Computed values

PET-OMat-S+D3(BJ) (machine-learned potential) predicts that InGaSeTe in P-6m2 has a formation energy from the elements of -0.35 eV per atom.

PBE+D3(BJ) gives HfV4S5Se5 in P3m1 (at 2 GPa) a DOS near EF (about ±0.4 eV) of 0.599 states/eV per atom and a highest spin magnetic moment among all atomic sites of 0.851 μB.

DFT (LDA) gives Sc4CdAs4S in R3m a theoretical direct band gap of 1.321 eV.

When PbZr0.5Ti0.5O3 (alloy) is measured, the bulk modulus is 76 GPa (ceramic, sample possibly porous). MACE-MPA-0 (machine-learned potential) predicts that Pb2ZrTiO6 in P4/mmm has a bulk modulus B of 166 GPa.

DFT-PBEsol predicts that a freestanding sheet of ZrSeTe has a DOS near EF (about ±0.2 eV) of 0.230 states/eV per atom.

DFT-PBEsol gives W4MoN5 in P-6m2 (-1% biaxial strain in the (0001) plane) (remark: doubtful) an energy relative to the unstrained structure of 4.342 meV/atom.

DFT-PBE predicts that a freestanding sheet of AlIn4GaTe3Se3 (+0.75% biaxial strain in its plane) has an average electron effective mass of 0.15 m₀.

DFT-PBE predicts that CdPtF6 in R-3 (on the lattice of ZnPtF6) has a lowest zone-center optical phonon frequency (negative if imaginary) of 121.5 cm-1, an average electronic part of the relative permittivity of 3.133, an orientationally averaged refractive index in the long-wavelength limit of 1.770 and an optical anisotropy Δn (ne − no) of 0.019.